r²SCAN run on Zn2Hg4CdMgTe8 in Cm finished: heat of formation = -0.4 eV per atom